{"formula": "aqueous conversion of [BiBr(H2O)7]²⁺ (dodecahedral, singlet) to [BiBr(H2O)6]²⁺ (pentagonal bipyramidal, singlet)", "case": "stoichiometry completed with H₂O(l)", "xc": "PBE0-D3(BJ)/SMD//B3LYP-D4 with no outer waters", "remark": "not checked against measurements", "ΔG°(25 °C) [kJ mol⁻¹]": 4.6}
{"formula": "aqueous conversion of [Ce(C2O4)(H2O)7]⁺ (capped square antiprismatic, doublet, ligand bound by 2 carboxyl O) to [Ce(C2O4)(H2O)6]⁺ (dodecahedral, doublet, ligand bound by 2 carboxyl O)", "case": "balanced by liquid water; ligand, in any protonation state: oxalate", "xc": "LC-ωPBE-D3(BJ)/SMD//B3LYP-D4 with no outer waters", "remark": "not checked against measurements", "ΔG°(25 °C) [kJ mol⁻¹]": -8.1}
{"formula": "aqueous conversion of [Cu(C2H2N3)(C2H3N3)(H2O)3]⁺ (square pyramidal, doublet, ligand bound by 2 ring N, protonated at ring N) to [Cu(C2H2N3)(C2H3N3)(H2O)4]⁺ (octahedral, doublet, ligand bound by 2 ring N, protonated at ring N)", "case": "balanced by liquid water; ligand, in any protonation state: 1,2,4-triazole", "xc": "PBE0-D3(BJ)/SMD//B3LYP-D4 with no outer waters", "remark": "not checked against measurements", "ΔG°(25 °C) [kJ mol⁻¹]": 9.4}
{"formula": "aqueous conversion of [Ge(C4H5O5)(OH)3] (tetrahedral, singlet, ligand bound by 1 alcohol O, protonated at carboxyl O ×2) to [Ge(C4H4O5)(OH)2(H2O)] (trigonal bipyramidal, singlet, ligand bound by 1 alcohol O and 1 carboxyl O, protonated at carboxyl O)", "case": "balanced by liquid water; ligand, in any protonation state: L-malate", "xc": "LC-ωPBE-D3(BJ)/SMD//B3LYP-D4 with no outer waters", "remark": "not checked against measurements", "ΔG°(25 °C) [kJ mol⁻¹]": -9.7}
{"formula": "the aqueous conversion of [Pt(CH3N5)(OH)4(H2O)] (octahedral, singlet, ligand bound by 1 ring N, protonated at ring N) to [Pt(CH2N5)(OH)3(H2O)2] (octahedral, singlet, ligand bound by 1 ring N)", "case": "balanced by liquid water; ligand, in any protonation state: 5-aminotetrazolate", "xc": "ωB97M-V/SMD//B3LYP-D4 with 12 explicit outer waters and a learned potential's vibrations", "remark": "not checked against measurements; unsure by about 10 kJ/mol", "ΔG°(25 °C) [kJ mol⁻¹]": 17.0}
{"formula": "aqueous conversion of [Sn(HSO4)(H2O)4]⁺ (square pyramidal, singlet, ligand bound by 1 sulfuryl O, protonated at sulfuryl O) to [Sn(HSO4)(H2O)3]⁺ (seesaw, singlet, ligand bound by 1 sulfuryl O, protonated at sulfuryl O)", "case": "balanced by liquid water; ligand, in any protonation state: sulfate", "xc": "ωB97M-V/SMD//B3LYP-D4 with 12 explicit outer waters and a learned potential's vibrations", "remark": "not checked against measurements; unsure by about 10 kJ/mol", "ΔG°(25 °C) [kJ mol⁻¹]": 9.0}
{"formula": "the aqueous conversion of [WO(C6H4O2)(C6H5O2)2] (distorted octahedral, singlet, ligand bound by 4 phenolic O and 1 phenolic OH, protonated at coordinated phenolic O and phenolic O) to [WO(C6H5O2)3(OH)] (octahedral, singlet, ligand bound by 3 phenolic O and 1 phenolic OH, protonated at coordinated phenolic O and phenolic O ×2)", "case": "balanced by liquid water; ligand, in any protonation state: catecholate", "xc": "ωB97M-V/SMD//B3LYP-D4 with no outer waters", "remark": "not checked against measurements", "ΔG°(25 °C) [kJ mol⁻¹]": 19.2}
{"formula": "aqueous conversion of [Co(C4H5O6)(H2O)4]²⁺ (octahedral, singlet, ligand bound by 1 alcohol OH and 1 carboxyl O, protonated at alcohol O, carboxyl O and coordinated alcohol O) to [Co(C4H5O6)(H2O)5]²⁺ (octahedral, singlet, ligand bound by 1 carboxyl O, protonated at alcohol O ×2 and carboxyl O)", "case": "balanced by liquid water; ligand, in any protonation state: L-tartrate", "xc": "ωB97M-V/SMD//B3LYP-D4 with 12 explicit outer waters and a learned potential's vibrations", "remark": "not checked against measurements; unsure by about 10 kJ/mol", "ΔG°(25 °C) [kJ mol⁻¹]": 26.0}
{"formula": "aqueous conversion of [CeF4(OH)(H2O)2]⁻ (pentagonal bipyramidal, singlet) to [CeF4(OH)]⁻ (trigonal bipyramidal, singlet)", "case": "stoichiometry completed with H₂O(l)", "xc": "PBE0-D3(BJ)/SMD//B3LYP-D4 with no outer waters", "remark": "not checked against measurements", "ΔG°(25 °C) [kJ mol⁻¹]": -17.9}
{"formula": "the aqueous conversion of [Zn(C5H7NO4)(H2O)3] (trigonal bipyramidal, singlet, ligand bound by 1 amine N and 1 carboxyl O) to [Zn(C5H7NO4)(H2O)] (tetrahedral, singlet, ligand bound by 1 amine N and 2 carboxyl O)", "case": "balanced by liquid water; ligand, in any protonation state: L-glutamate", "xc": "r²SCAN-D4/SMD//B3LYP-D4 with no outer waters", "remark": "not checked against measurements", "ΔG°(25 °C) [kJ mol⁻¹]": 5.3}
{"formula": "aqueous conversion of [Ba(H2O)9]²⁺ (tricapped trigonal prismatic, singlet) to [Ba(H2O)8]²⁺ (square antiprismatic, singlet)", "case": "stoichiometry completed with H₂O(l)", "xc": "ωB97M-V/SMD//B3LYP-D4 with no outer waters", "remark": "not checked against measurements", "ΔG°(25 °C) [kJ mol⁻¹]": -0.6}
{"formula": "aqueous conversion of [Co(C3H4N2)2(OH)(H2O)3]⁺ (octahedral, quartet, ligand bound by 2 ring N, protonated at ring N ×2) to [Co(C3H3N2)(C3H4N2)(H2O)4]⁺ (octahedral, quartet, ligand bound by 2 ring N, protonated at ring N)", "case": "balanced by liquid water; ligand, in any protonation state: pyrazole", "xc": "ωB97M-V/SMD//B3LYP-D4 with no outer waters", "remark": "not checked against measurements", "ΔG°(25 °C) [kJ mol⁻¹]": -0.9}
{"formula": "aqueous conversion of [TiO(C2H6O2)(H2O)3]²⁺ (distorted octahedral, singlet, ligand bound by 2 alcohol OH, protonated at coordinated alcohol O ×2) to [Ti(C2H5O2)(OH)(H2O)4]²⁺ (octahedral, singlet, ligand bound by 1 alcohol O, protonated at alcohol O)", "case": "balanced by liquid water; ligand, in any protonation state: ethylene glycol", "xc": "r²SCAN-D4/SMD//B3LYP-D4 with no outer waters", "remark": "not checked against measurements", "ΔG°(25 °C) [kJ mol⁻¹]": -12.0}
{"formula": "aqueous conversion of [Hf(C6H10NO4)(OH)(H2O)2] (distorted capped trigonal prismatic, singlet, ligand bound by 2 alcohol O, 1 amine N and 1 carboxyl O) to [Hf(C6H10NO4)(OH)(H2O)] (octahedral, singlet, ligand bound by 2 alcohol O, 1 amine N and 1 carboxyl O)", "case": "balanced by liquid water; ligand, in any protonation state: bicinate", "xc": "PBE0-D3(BJ)/SMD//B3LYP-D4 with no outer waters", "remark": "not checked against measurements", "ΔG°(25 °C) [kJ mol⁻¹]": -9.0}
{"formula": "the aqueous conversion of [Cu(C10H8N2)(H2O)2]⁺ (distorted tetrahedral, singlet, ligand bound by 2 ring N) to [Cu(C10H8N2)(H2O)]⁺ (trigonal planar, singlet, ligand bound by 2 ring N)", "case": "balanced by liquid water; ligand, in any protonation state: 2,2′-bipyridine", "xc": "r²SCAN-D4/SMD//B3LYP-D4 with no outer waters", "remark": "not checked against measurements", "ΔG°(25 °C) [kJ mol⁻¹]": 3.2}
{"formula": "aqueous conversion of [Ce(P2O7)(H2O)6]⁻ (dodecahedral, doublet, ligand bound by 2 phosphoryl O) to [Ce(P2O7)(H2O)6]⁻ (square antiprismatic, doublet, ligand bound by 2 phosphoryl O)", "case": "ligand, in any protonation state: pyrophosphate", "xc": "ωB97M-V/SMD//B3LYP-D4 with 12 explicit outer waters and a learned potential's vibrations", "remark": "not checked against measurements; unsure by about 10 kJ/mol", "ΔG°(25 °C) [kJ mol⁻¹]": 19.0}